DFT results

[r²SCAN] MoP (P-6m2, #187), Cu in an interstitial position (Cu(i)) (remark: not checked against measurements): dissolution energy of Cu, referenced to bulk Cu = 3.24 eV
[r²SCAN+rVV10 on rescaled r²SCAN geometries] Pt (Fm-3m), interstitial B, most stable site, B next to 6 Pt, B taken from B2H6 with release of H2 (remark: the same calculation in r2SCAN missed its lab check on heats of solution; run without spin, though r2SCAN would give the crystal moments): E_sol (no ZPE) = -0.24 eV, energy of solution corrected for zero-point vibrations using r2SCAN frequencies = -0.57 eV
[r²SCAN+rVV10] amorphous hydrogenated silicon carbonitride (a-SiCN:H) containing 39 at.% hydrogen (Si36N22C28H54 model), one H2O molecule, lowest-energy site in one cell, centered 2.09 Å from the nearest atom of the pristine glass, shortest contact H–N 1.90 Å (remark: not checked against measurements; the glass is a bond-switching model; for the intact gas, which may also react with the glass): E_sol (vs. free gas, < 0 if bound) = -0.61 eV, zero-point energy correction to the solution energy = 0.10 eV
[rev-vdW-DF2 on r²SCAN+rVV10 geometries] glassy Si4O5N2, one NH3 molecule, lowest-energy site in one cell, centered 2.43 Å from the nearest atom of the pristine glass, shortest contact N–Si 1.84 Å (remark: not checked against measurements; a learned potential made the glass; bonds of the glass change): E_sol (vs. free gas, < 0 if bound) = -1.83 eV